Computed values

Formula & Space group & Method & Result \\
\hline
Ca2CN2H2 & P-3m1 & rev-vdW-DF2 & volume 13.9 Å³/atom \\
Ni4FePt3 & Pmm2, orthorhombic & MGGAC & magnetic moment 0.93 μB/atom \\